Calculated properties

compound & symmetry & functional & result \\
\hline
CeNi5 & P6/mmm & r2SCAN & ρλ along the worst axis 15.8 ×10⁻¹⁶ Ω m²; transport spin polarization Pt 17 % \\
LiBaNpN3 & Cmcm & HSE06 & calculated band gap 2.41 eV \\
Hf3 Mn2 Ni1 & No. 123 & r2SCAN & interband ε2 at 0.5 eV 33; interband ε2 at 0.75 eV 40; interband ε2 at 1 eV 40; interband ε2 at 1.25 eV 35; interband ε2 at 1.5 eV 28; interband ε2 at 2 eV 17 \\
F2 O1 Sn2 & No. 12 & HSE06 & calculated band gap 3.12 eV \\
Er1 F7 Pt1 & No. 14 & r2SCAN & effective mass of electrons 4.70 mₑ \\
C13H18BrNO2 & No. 4 & r²SCAN+rVV10 & H–O nearest-neighbor distance 0.99 Å; H–N nearest-neighbor distance 1.03 Å; C–H nearest-neighbor distance 1.08 Å; C–O nearest-neighbor distance 1.22 Å; distance between nearest carbon atoms 1.39 Å; H–Br nearest-neighbor distance 2.20 Å \\
Ga8 Pd3 Sr3 & No. 71 & r2SCAN & unscreened plasma frequency 3.53 eV; Fermi-surface rms average of vF 6.18 ×10⁵ m/s; resistivity–mean free path product (ρλ) 25.5 ×10⁻¹⁶ Ω m²; lowest free-carrier plasma energy 3.24 eV; maximum plasma frequency 4.00 eV; product of bulk resistivity and mean free path (ρ0λ) along the optimal axis 18.3 ×10⁻¹⁶ Ω m² \\
Cs1 Na1 O3 Th1 & No. 11 & r2SCAN & average volume per atom 21.5 A^3/atom \\
Ca2 Hf1 Se4 & No. 55 & r²SCAN+rVV10 & energy above the convex hull 53 meV/atom; cohesive energy of the solid 5.08 eV per atom; volumetric mass density 5.35 g/cm3; DFT+SOC formation energy -1.943 eV per atom \\
B1 Ba2 Se4 & No. 11 & r²SCAN+rVV10 & incompressibility 31 GPa \\
Br1 I1 Na1 & No. 12 & r²SCAN+rVV10 shifted to the HSE06 gap & calculated absorption edge offset above Eg 0.96 eV; lowest photon energy with direct absorption coefficient α_dir ≥ 10 μm⁻¹ 3.48 eV; absorption coefficient at 589 nm from direct transitions 0.00 per μm; maximum theoretical PV efficiency for a 0.5-micrometer-thick absorber (direct absorption only) 2.9 % \\
Cs2 Cu1 Sb1 & No. 63 & r²SCAN+rVV10 shifted to the HSE06 gap & index of refraction along a at a wavelength of 589 nm 2.94; refractive index nb at 589 nm 3.51; refractive index at 589 nm for light polarized along c 4.11 \\